{"compound": "reaction Co(iPr-amd)* → Co(CH3CH(CH3)NC(CH2)NCH(CH3)CH3)* + H* on Si-terminated CoSi2(111)", "system": "iPr-amd: N,N'-diisopropylacetamidinate", "method": "rev-vdW-DF2", "remark": "this method puts whole depositions too far uphill", "surface reaction energy ΔE, each adsorbate in its own cell [eV]": 0.69}
{"compound": "the gas-phase dissociative electron attachment e⁻ + ScHEt2 → ScHEt + C2H5⁻", "method": "B2GP-PLYP-D3(BJ)//ωB97X-D3(BJ)", "remark": "not checked against measurements", "thermochemical threshold at 0 K [eV]": 3.21}
{"compound": "amorphous mixed oxide of indium, gallium and zinc in the atomic proportions 2:1:3", "system": "Ga atom (neighbours O at 1.81, 1.84 and 1.86 Å; nearest metal Zn at 2.86 Å; 3.67 Å from the defect) with the most spin in its sphere at an O vacancy holding one H (charge 0; as H on metal; the missing O was bonded to 1 In and 3 Zn; nearest metals Zn at 1.9 Å, Zn at 2.2 Å, In at 2.2 Å, Zn at 2.4 Å and Zn at 3.2 Å)", "method": "HSE06 on r2SCAN geometries", "remark": "not checked against measurements; a learned potential made the glass; it may ionize in a larger cell; this method's Ga and In couplings were 30 to 70% too small in two measured radicals; the isotropic part lacks core polarization; this form is never the stable one in HSE06", "Ga-69 isotropic HFCC [MHz]": 1617, "smallest-magnitude ⁶⁹Ga A-tensor principal value [MHz]": 1549, "intermediate-magnitude principal component of the gallium-69 hyperfine interaction [MHz]": 1554, "largest-magnitude principal component of the gallium-69 hyperfine interaction [MHz]": 1747}
{"compound": "SiH2(OH)–OSiH3 + F⁻ reaction in water (Si–O cleavage, cluster model of HSQ)", "system": "with 3 extra explicit water molecules and 1 M etchant, via an associative route", "method": "DLPNO-CCSD(T)/CBS//B3LYP-D4 plus ωB97M-V/SMD solvation", "remark": "this method missed its lab check; the change with temperature is unreliable; rough, as its top isn't a saddle", "log10 of the Eyring rate constant per bond (s⁻¹) at 80 °C and 1 M etchant": 1.5}
{"compound": "gas-phase dissociative ionization e⁻ + 1-C4H8 → C2H5 + C2H3⁺ + 2 e⁻", "system": "parent molecule: 1-butene", "method": "ωB97M-V//ωB97X-D3(BJ)", "thermochemical threshold at 0 K [eV]": 12.70}
{"compound": "COH* on Si-terminated IrSi(011) (setting with b < a < c)", "method": "rev-vdW-DF2", "shortest C–Ir bond length between adsorbate and surface [Å]": 1.94, "r(C–O) within the adsorbate [Å]": 1.31, "r(O–H) within the adsorbate [Å]": 0.98}
{"compound": "bare Ru(0001) versus amorphous SiO2 with 4.1 OH per nm²", "system": "initial uptake of bis(cyclopentadienyl)ruthenium after the inhibitor trimethoxy(propyl)silane (100 Pa; a layer with a one-molecule gap in each cell wherever it stays), precursor at 10 Pa", "method": "transition-state theory on optB88-vdW//r2SCAN+rVV10 (no better than guessing on published processes)", "remark": "r2SCAN+rVV10 missed its lab check on sticking probabilities; first steps on ideal surfaces, not a film's selectivity; one patch of a glass that a learned potential made; the slab has a lower form; this approach missed its lab check on selectivity; uptake on Ru(0001) is rough", "base-10 logarithm of the uptake rate on Ru(0001) relative to SiO2 at 250 °C": 17.2, "base-10 logarithm of the uptake rate on Ru(0001) relative to SiO2 at 350 °C": 14.5}
{"compound": "[ZrCl(H2O)7]³⁺ in aqueous solution", "system": "dodecahedral geometry, singlet state", "method": "ωB97M-V/SMD//B3LYP-D4 with no outer waters", "Zr IAO atomic charge [e]": 1.76, "IAO charge q(Cl) of the ligand atom [e]": -0.45, "average intrinsic atomic orbital (IAO) charge per coordinated water molecule [e]": 0.24, "most positive H atomic charge (IAO) [e]": 0.458}